Simulation summary

r²SCAN+rVV10 gives scheelite-type silver perrhenate a shear elastic modulus of 16 GPa and a Young's modulus E of 44 GPa.

PBE predicts that rhombohedral thulium scandium sulfide (Tm3Sc4S8) (R-3m) has a shear elastic modulus of 55 GPa and a Young's modulus E of 136 GPa.